{"formula": "c-Si", "case": "titanium interstitial, charge +2, spin 1, about C3v symmetry, nucleus: Si with 4 Si at 2.35 to 2.42 Å and 1 Ti at 2.81 Å, 2.81 Å from the atom with the most spin, mean of 3 alike", "xc": "HSE06", "remark": "the isotropic part lacks core polarization", "²⁹Si A-tensor principal component of least magnitude [MHz]": 1.22, "²⁹Si principal hyperfine coupling constant (intermediate in magnitude) [MHz]": 1.43, "largest-magnitude principal value of the ²⁹Si hyperfine tensor [MHz]": -14.0}